DFT results

## tetragonal Mg₃LaSc₂ (No. 123)
r²SCAN results
electronic density of states near the Fermi level (within about 0.2 eV): 1.005 states/eV per atom

## tetragonal NiAgIn₄ (No. 123)
PBEsol results
electronic density of states near the Fermi level (within about 0.2 eV): 0.357 states/eV per atom

## Ta3Ru3Pd2 (Pmmm)
MS-PBEl results
electronic density of states near the Fermi level (within about 0.2 eV): 0.708 states/eV per atom

## trigonal Au₄In₃Sb₃ (No. 156), +2% biaxial strain in the (0001) plane
r²SCAN results
electronic density of states near the Fermi level (within about 0.2 eV): 0.358 states/eV per atom
elastic strain energy: 5.527 meV atom⁻¹
⟨σ∥⟩ (tension positive): 1.885 GPa

## monoclinic Sc₂Zr₃Co₂ (No. 12), at 6 GPa
HSE06 results
electronic density of states near the Fermi level (within about 0.2 eV): 0.800 states/eV per atom

## trigonal Hf₃TiBi₂As₂ (No. 156)
optB88-vdW results
electronic density of states near the Fermi level (within about 0.2 eV): 0.328 states/eV per atom

## tetragonal Ba₂Fe₂OSe₂F₂ (No. 139)
PBEsol results
electronic density of states near the Fermi level (within about 0.2 eV): 0.397 states/eV per atom
spin polarization near EF: -55.32 %
G_Hill: 34.56 GPa
VRH Young's modulus: 88.74 GPa
elastic modulus C11: 124.1 GPa
elastic modulus C12: 67.55 GPa

## MnAg3 (Pm-3m)
WC results
remark: not the ground state
electronic density of states near the Fermi level (within about 0.2 eV): 0.623 states/eV per atom
average Fermi velocity: 5.201 10⁵ m/s
spin polarization near EF: -49.54 %
largest local spin magnetic moment μ_spin: 3.935 Bohr magnetons